1. MgAl11N8As4 (space group P3m1, No. 156), widely separated impurity pair: OFR2 density of states within about 0.4 eV of the Fermi energy 0.078 states/eV per atom
2. Ti-Ta-Mo compound TiTa2Mo6 (space group P-31m, No. 162): r2SCAN meta-GGA density of states within about 0.4 eV of the Fermi energy 0.666 states/eV per atom
3. Sr2Pd4As3 (strontium palladium arsenide) (space group C2, No. 5), neutral interstitial B, simulation box of 36 atoms: HSE06 hybrid DFT (remark: doubtful) density of states within about 0.4 eV of the Fermi energy 0.259 states/eV per atom
4. ZrMoS2Te2 (space group P3m1, No. 156), substitutional Nb on the Mo site, sublattice concentration 1/4: rVV10 density of states within about 0.4 eV of the Fermi energy 0.462 states/eV per atom
5. Ba3Ir4Ge16 (barium iridium germanide) (space group Fmmm, No. 69), neutral Ge vacancy (site 4 of 4), simulation box of 46 atoms: HSE06 hybrid DFT density of states within about 0.4 eV of the Fermi energy 0.357 states/eV per atom
6. ordered W0.5Mo0.5Pt (space group P4/mmm, No. 123), substitutional Zn on the Pt site, sublattice concentration 1/16: HSE06 hybrid DFT density of states within about 0.4 eV of the Fermi energy 0.496 states/eV per atom
7. Mg2ScZn9 (space group C2/m), neutral Sc-on-Mg antisite, 36-atom cell: r2SCAN+D3(BJ) density of states within about 0.4 eV of the Fermi energy 0.312 states/eV per atom
8. La-Ag compound LaAg5 (space group F-43m, No. 216): OFR2 density of states within about 0.4 eV of the Fermi energy 0.509 states/eV per atom